Calculated properties

[r²SCAN+rVV10] H-terminated Si(001)-(2×1) except at the reaction site, reaction Sb(CH3)3(g) → Sb(CH3)2* + CH3* (dissociative adsorption) at neighbouring atoms of two dimers in one row (bare Si and bare Si), 2.36 nm² cell: Sb-Si distance at the transition state (a bond that the reaction forms) = 2.94 Å, C-Si distance at the transition state (a bond that the reaction forms) = 2.52 Å, Sb-C distance at the transition state (a bond that the reaction breaks) = 2.49 Å, lower bound on the transition state's imaginary frequency = 327 cm-1